First-principles data

| Compound | Symmetry | Case | Theory | Remark | Result | lab value |
|---|---|---|---|---|---|---|
| CoTeCl | P2<sub>1</sub>/m | - | r²SCAN+rVV10 | - | bulk modulus 35 GPa | - |
| Mg<sub>2</sub>SnGe<sub>2</sub>O<sub>8</sub> | C2/m | - | mBJ | - | mean electron effective mass 0.44 m_e | - |
| alpha-B2O3 | P3121 | -3% uniaxial strain along [0001] | r²SCAN | - | lattice constant a 4.355 Å; lattice constant c 8.104 Å; density 2.606 g/cm³; mean distance to the nearest neighbour 1.368 Å; shortest distance from B to its first shell of neighbours 1.367 Å; longest distance from B to its first shell of neighbours 1.374 Å | unstrained B2O3 (B2O3-I (hexagonal), P3121): density = 2.56 g/cm³; unstrained B2O3 (P3121): a = 4.336, c = 8.34 Å |
| Sr2HgAsSb | Cmc21 | -0.5% biaxial strain in the (001) plane | HSE06 | - | computed band gap 0.47 eV | - |
| MnAg<sub>3</sub>Se<sub>4</sub> (manganese silver selenide) | I-42m | ↑↓↑↓ spin stacking of (001) planes | r²SCAN | - | density of states within about 0.4 eV of the Fermi level 0.462 states/eV per atom; largest spin moment on one atom 3.031 μB | - |
| epsilon-Ag<sub>3</sub>Sn | - | +1% (100) biaxial strain | r²SCAN | - | longest distance from Sn to its first shell of neighbours 3.056 Å; strain normal to the (100) plane -1.074 % | - |
| CsCuBr<sub>2</sub> (cesium copper bromide) | P4/nmm | - | PBEsol | - | density 4.876 g/cm³; mean distance to the nearest neighbour 2.750 Å; lattice constant a 4.993 Å; lattice constant c 9.731 Å; mean distance from the Cu site to its 5 nearest neighbours 2.603 Å | - |
| MgSc<sub>3</sub>C (magnesium scandium carbide) | Cmmm | lattice fixed to that of MgSc<sub>3</sub>O | PBEsol | doubtful: the average over energy may be far from the value at the Fermi level itself, and can even change the other way | density of states within about 0.2 eV of the Fermi level 1.200 states/eV per atom | - |